VFe₂O₅ (C2/c) was studied in HSE06, where its average volume per atom equals 12 Å³/atom.

Within r²SCAN+rVV10, Sn₃CaTe₄ (Pm3̄m) is found to have a formation energy per atom of -0.7 eV/atom.

Mo3Ga2B4 (Pmmm) was studied in r2SCAN, where its ρ_calc equals 7.41 g/cm3, its atomization energy per atom equals 5.58 eV/atom and its D(EF) equals 0.398 per eV per atom.

KCN (Cc) was studied in r2SCAN, where its ρ_calc equals 1.60 g/cm3, its E_compound − E_competing phases equals 123 meV per atom and its atomization energy per atom equals 4.79 eV/atom. In experiments on KCN (cubic, Fm-3m), the density is 1.52 g/cm³.